First-principles data

AlAs4Ga2In [Amm2] | PET-OMat-S (machine-learned potential) | V/N: 25.2 Å³ per atom
Ge2MgSc [P4/mmm] | LDA | V/N: 17.4 Å³ per atom
BaCuMg [P4/nmm] | r2SCAN+rVV10+SOC | V/N: 29.3 Å³ per atom
Cs2SN2 [R-3m] | PBEsol | V/N: 27.4 Å³ per atom
Ru4V3Zr [P4/mmm] | HSE06 (remark: doubtful) | V/N: 14.4 Å³ per atom
CdBe2S2Se [Imm2], +1.6% uniaxial strain along [100] | PET-OMAD-S (machine-learned potential) | V/N: 18.1 Å³ per atom
Hf4ZrS9Te [P3m1] | rVV10 | V/N: 23.6 Å³ per atom
Ag5Fe4 [I4/mmm] | EAM (force field) | V/N: 15.1 Å³ per atom
Al4As4InN [R3m] | r2SCAN | V/N: 21.2 Å³ per atom
ordered Ti2Si0.5Sn0.5 [C2/m] | HSE06 | V/N: 16.6 Å³ per atom
YScCS [P63mc] | r2SCAN | V/N: 17.3 Å³ per atom
H3I3Se3TiZr2 [Cm] | PET-OMAD-S+D3(BJ) (machine-learned potential) | V/N: 18.2 Å³ per atom